Q: What does r2SCAN give for interstitial H at the coincidence interface of Al3Sc(111) with O-terminated α-quartz SiO2(0001) (solute coverage 1 atom per 0.87 nm², 3:4 coincidence cell, 30° rotation, SiO2 strained 1.7% and 1.7%) (remark: not checked against measurements; an idealized interface, with no sites tried inside the SiO2; the partner has distorted; a lower structure may exist)?
A: The segregation energy from an interstitial site in bulk Al3Sc (negative if bound) (most stable site) is -1.41 eV.

Task: estimate the RPBE result for the H interstitial at the coincidence-lattice interface between Al3Sc(111) and Ti-terminated TiN(111) (solute coverage 1 atom per 0.87 nm², 1:4 coincidence cell, 0° rotation, TiN strained -3.4% and -3.4%) (remark: not checked against measurements; an idealized interface, with no sites tried inside the TiN).
Answer: segregation energy from an interstitial site in bulk Al3Sc (negative if bound) (most stable site) -1.29 eV

Task: estimate the r2SCAN result for Al3Sc(111)/WC-type TaN(0001) CSL heterointerface (N-terminated TaN) with interstitial B (ground-state interstitial site, one solute per 0.87 nm² of interface, 1:4 surface-cell match, rotation angle 0°, TaN under -1.6% and -1.6% in-plane strain) (remark: not checked against measurements; an idealized interface, with no sites tried inside the TaN).
Answer: segregation energy from an interstitial site in bulk Al3Sc (negative if bound) 0.14 eV

Q: What does RPBE give for interstitial B at the Σ3 (112)[1-10] symmetric tilt grain boundary in L12 Al3Sc (solute coverage of one atom per 1.64 nm²) (remark: not checked against measurements)?
A: The segregation energy from an interstitial site in bulk Al3Sc (negative if bound) (most stable site) is -1.00 eV.

Task: estimate the RPBE result for interstitial O at the coincidence interface of Al3Sc(111) with Ti(0001) (one solute atom per 0.87 nm², matched at 1:4 surface cells, rotated by 0°, Ti strained by -1.6% and -1.6%) (remark: not checked against measurements; an idealized interface, with no sites tried inside the Ti).
Answer: segregation energy from an interstitial site in bulk Al3Sc (negative if bound) (most stable site) -1.41 eV